Q: What does B3LYP-D4/C-PCM with 12 explicit outer waters give for [Zr(C7H5O3)(OH)3(H2O)2] in water (octahedral, singlet, ligand bound by 1 carboxyl O, protonated at phenolic O; ligand, in any protonation state: salicylate)?
A: The average Zr–O bond distance for coordinated carboxy groups is 2.183 Å, the d_avg(Zr–OH) is 2.014 Å, the average Zr–OH₂ bond length is 2.293 Å, the number of hydrogen bonds accepted from the solute by outer-shell water molecules is 6 and the total number of HBs accepted from the outer solvating waters is 5.